RPBE predicts that TiMo6Al (Pm-3) has a density of states within about 0.2 eV of the Fermi energy of 0.746 states/eV per atom.
PBEsol gives zirconium silicon telluride (ZrSiTe) (P4/nmm) (remark: doubtful) a density of states within about 0.2 eV of the Fermi energy of 0.091 states/eV per atom.
PBE predicts that AgGa2Zr6 (P-62m) has a density of states within about 0.2 eV of the Fermi energy of 1.056 states/eV per atom.
PBE+D3(BJ) predicts that ordered Sn0.5Ge0.5Se2 (P2/m) ((100) biaxial strain, ε = -3%) (remark: doubtful) has a density of states within about 0.2 eV of the Fermi energy of 0.169 states/eV per atom and a strain energy of 17.28 meV per atom.
optB86b-vdW predicts that TiTaNbC3 (P3m1) (+2.25% biaxial strain in the (10-10) plane) has a density of states within about 0.2 eV of the Fermi energy of 0.328 states/eV per atom.
optB88-vdW predicts that B2 RhY (remark: doubtful) has a density of states within about 0.2 eV of the Fermi energy of 0.557 states/eV per atom and a mean Fermi speed of 4.732 10⁵ m/s.
PBEsol predicts that Ni2Ge (P63/mmc) (+1% uniaxial strain along [0001]) has a density of states within about 0.2 eV of the Fermi energy of 0.607 states/eV per atom, a strain energy of 0.876 meV per atom and a uniaxial stress (tension positive) of 2.584 GPa.
r2SCAN+rVV10 predicts that niobium diarsenide (NbAs2) (I4/mmm) has a density of states within about 0.2 eV of the Fermi energy of 0.448 states/eV per atom.